a 5-atom Re cluster on bare β-Mo2N(001) was studied in GGA-PBEsol (remark: the same calculation in r2SCAN+rVV10 missed its lab check; reactions weren't searched for, so a lower one may exist), where its ΔE (surface-bond-breaking vs lowest-energy intact configuration) equals -1.98 eV.
Within r²SCAN+rVV10, a 6-atom Nb cluster on the bare GaAs(110) surface (remark: this method missed its lab check; reactions weren't searched for, so a lower one may exist) is found to have a ΔE (surface-bond-breaking vs lowest-energy intact configuration) of -3.03 eV.
a 2-atom Mn cluster on Ru(0001), with a full layer of H in fcc hollows was studied in r²SCAN+rVV10 (remark: this method missed its lab check; reactions weren't searched for, so a lower one may exist), where its ΔE (surface-bond-breaking vs lowest-energy intact configuration) equals -0.86 eV.